CoNiSi2 (space group P21/m) was studied in DFT (PBEsol), where its formation enthalpy equals -0.56 eV atom⁻¹.

Within DFT (PBEsol), HfVCoSi2 (space group I-4m2) (remark: doubtful) is found to have a magnetocrystalline anisotropy per atom (positive favours an easy axis over an easy plane) of 0.043 meV/atom and a Ku of 0.454 MJ/m³.

Ba3SnO4 (space group Amm2) was studied in WC, where its harmonic mean of the directional hole effective masses equals 0.637 m0.

AlHf2NbO8 (space group I-4m2) was studied in hybrid DFT (HSE06), where its calculated energy gap equals 4.15 eV.

Within EAM (force field), MoCo2Pt (space group I4/mmm) (under an applied pressure of 2.5 GPa) (remark: doubtful) is found to have a cell volume per atom of 12.9 Å^3/atom.

Within DFT (LDA), Li2KICl2 (space group I-42m) is found to have a cell volume per atom of 24.7 Å^3/atom.

Within DFT (PBEsol), MnFePd2Ni4 (space group P4/mmm) (+0.5% equibiaxial strain in (001)) is found to have a magnetization M of 1.23 μB/atom.

MnTe (space group P42/mnm) was studied in rMS-RPBEl (remark: not the ground state), where its magnetization M equals 2.50 μB/atom.

Within DFT (PBEsol), BaLa2O4 (space group Cmcm) (+0.75% uniaxial strain along [100]) is found to have a strain-induced change in total energy of 0.434 meV/atom and a uniaxial stress (tension positive) of 1.180 GPa.

Within hybrid DFT (HSE06), FeNi3 (space group I4/mmm) (on the lattice of FePd3) is found to have a calculated energy gap of 0.00 eV.

Within PET-OMAD-S (machine-learned potential), K2InYI6 (space group R3) is found to have a K0 of 12 GPa.

Within DFT (PBEsol), MgIn2ZrN4 (space group Pmm2) (remark: without LO-TO splitting) is found to have a maximum zone-center phonon frequency (no LO-TO splitting) of 644 cm⁻¹.